Simulation summary

Cu2 Hg1 S4 Sn1 (space group Ama2) by DFT-r2SCAN → formation energy from the elements -0.32 eV/atom
Ba2LiO2F (space group R-3m) by DFT-HSE06 → formation energy from the elements -2.68 eV/atom
InAl4PSb4 (space group I-4), at 1.5 GPa by DFT-PBEsol → cell volume per atom 27.2 A^3/atom
CdZn3S3Se (space group Cm) by DFT-HSE06 → computed band-gap energy 2.64 eV
Au1 Br4 Cl2 Cs2 Cu1 (space group I4/mmm), -3% uniaxial strain along [100], other dimensions held by DFT-PBEsol → energy difference ΔE with respect to the unstrained lattice 3.168 meV/atom, uniaxial tensile stress (negative in compression) -1.117 GPa
C16H16N2S4 (space group P-1) by DFT (LDA) → computed direct band gap 1.808 eV
TaMoRuRh5 (space group Pmm2) by BLYP → electronic DOS in a window of about ±0.2 eV centered on the Fermi energy 0.587 states/eV per atom
Re1 V1 (space group P2₁/m), +1.5% shear strain between [010] and [100] by DFT-HSE06 → computed band-gap energy 0.00 eV
Hf2 Se6 Ti1 (space group R-3), on the lattice of Hf2ZrSe6 by GW (G₀W₀@HSE06) → computed direct band gap 1.841 eV
Zr2Pd7 (space group C2/m) by DFT-r2SCAN → electronic DOS in a window of about ±0.2 eV centered on the Fermi energy 0.523 states/eV per atom
cubic palladium diselenide by rVV10 → polycrystalline transverse sound velocity 1.569 km s⁻¹, Debye temperature ΘD from the average sound velocity 191.1 K
ordered PbHgS₁.₅Te₀.₅ (space group R3m) by DFT-r2SCAN → cell volume per atom 32.5 A^3/atom